First-principles data

At the DFT (r2SCAN) level, SnTa2O6 [#15] shows a hole mass (at 43° from the normal to the bc plane) of 0.56 m_e, a hole mass (at 43° from c) of 2.0 m_e and a hole mass (along b) of 5.7 m_e. According to r2SCAN+U, SrCa2CoF8 [#10] has an elastic constant (C44) of 27.9 GPa, an elastic constant (C55) of 14.5 GPa, an elastic constant (C66) of 54.8 GPa, an elastic constant (C15) of 14.5 GPa, an elastic constant (C25) of 6.3 GPa and an elastic constant (C35) of -1.5 GPa. At the hybrid DFT (HSE06) level, BiMnO(AsO4) [#2] shows a computed band gap of 3.62 eV. According to hybrid DFT (HSE06), La3SbO7 [#63] has a computed band gap of 4.62 eV.